{"formula": "arsenopyrite-type RuSbTe", "xc": "r2SCAN+rVV10", "mean atomic volume [Å³ per atom]": 22.2}
{"formula": "C-type lanthanum oxide", "xc": "r2SCAN meta-GGA", "calculated electronic band gap [eV]": 3.88, "measured": "La2O3 (C-form, Ia-3): optical gap = 5.6 eV (film, onset of strong absorption, UV absorption edge)"}
{"formula": "orthorhombic CuPdO₃", "sg": "Cmmm", "xc": "r2SCANh", "mean atomic volume [Å³ per atom]": 10.4}
{"formula": "Ge-fresnoite (barium titanium germanate)", "sg": "P4bm", "xc": "HSE06 hybrid DFT", "calculated lowest direct bandgap [eV]": 5.64}
{"formula": "tetragonal Y₁₆Hf₁₅Sb₁₆", "sg": "I4̄2m", "case": "without spin polarization", "xc": "r2SCAN meta-GGA", "heat of formation [eV per atom]": -0.84}
{"formula": "tetragonal CaB₂C₂", "sg": "P4/mbm", "xc": "r2SCAN meta-GGA", "modulus of rigidity [GPa]": 95, "Young's modulus [GPa]": 234}
{"formula": "Heusler Co₂MnSb", "xc": "r2SCAN meta-GGA", "calculated electronic band gap [eV]": 0.00}
{"formula": "orthorhombic Mn₃Pt₅", "sg": "Cmmm", "xc": "r2SCAN meta-GGA", "calculated electronic band gap [eV]": 0.00}
{"formula": "monoclinic Sr₂CuPaO₆", "sg": "P2₁/c", "xc": "r2SCAN meta-GGA", "maximum local moment m_max [Bohr magnetons]": 0.98, "saturation magnetic polarisation J_s [T]": 0.00, "energetic preference for ferromagnetism over the lowest-lying alternative ordering [meV per magnetic atom]": -39}
{"formula": "tetragonal NbNi₄Bi", "sg": "P4/nmm", "xc": "r2SCAN meta-GGA", "modulus of rigidity [GPa]": 40, "Young's modulus [GPa]": 102}
{"formula": "PtI2", "sg": "Im-3m", "case": "no spin", "xc": "r2SCAN+rVV10", "mean atomic volume [Å³ per atom]": 36.2}
{"formula": "tetragonal Tl₂InTi₁₅O₁₂Te₆", "sg": "P4/mmm", "xc": "r2SCAN meta-GGA", "heat of formation [eV per atom]": -2.05}
{"formula": "monoclinic BaRuP₂O₇", "sg": "P2₁/c", "xc": "r2SCAN+rVV10", "bulk modulus B_0 [GPa]": 83}
{"formula": "hexagonal CsLuTe₂", "sg": "P6₃/mmc", "xc": "r2SCAN+rVV10", "mean atomic volume [Å³ per atom]": 37.3}
{"formula": "LiZnGaS3", "sg": "Cm", "case": "P on S's site", "xc": "the study of a defect (r2SCAN+rVV10, along one configuration coordinate)", "RT width of the acceptor PL band [eV]": 0.39, "Huang–Rhys parameter S of the defect center": 15.3}
{"formula": "NaCu5S3", "sg": "Cmcm", "xc": "HSE06 hybrid DFT", "calculated electronic band gap [eV]": 0.87, "measured": "NaCu5S3 (P6322): optical gap = 0.49 eV (hydrothermally synthesised, diffuse reflectance)"}